According to r²SCAN, an ordered alloy with Ti on 1 of 16 Ge sites in Ge (germanium) in Fd$\bar{3}$m, #227 (F$\bar{4}$3m Ge$_{15}$Ti cell, zero net charge, [111] tensile loading, transverse and shear stresses relaxed) has an interatomic distance for the most elongated Ge–Ge neighbor pair under 12.5% tensile strain of 2.752 angstrom, an interatomic distance for the most elongated Ge–Ge neighbor pair under 15% tensile strain of 2.832 angstrom, an interatomic distance for the most elongated Ge–Ge neighbor pair under 17.5% tensile strain of 2.933 angstrom, an interatomic distance for the most elongated Ge–Ge neighbor pair under 18.6% tensile strain of 2.985 angstrom and an interatomic distance for the most elongated Ge–Ge neighbor pair under 20% tensile strain of 3.063 angstrom.